Calculated properties

GGA-PBEsol predicts that a neutral O vacancy (next to 3 Cd and 1 Mg) in MgCd2ZnO4 (space group Pm) (32-atom cell) has an average outward relaxation of the first-neighbor shell around the defect of -0.163 Å and a maximum change in position of a host atom of 0.303 Å.